Crystal & System & Method & Remark & +1/0 trap level above the SnO valence band edge [eV] & +1/-1 trap level above the SnO valence band edge [eV] & 0/-1 trap level above the SnO valence band edge [eV] \\
\hline
O vacancy with added F near the interface of amorphous Al2O3 on SnO(001) & 1.1 angstroms inside the Al2O3 (amorphous) from interface 1 & HISS & one site in one model; one charge is only metastable; includes a wider rearrangement of the stack; the same calculation in HSE06 missed its lab check & 2.01 & 0.55 & -0.92 \\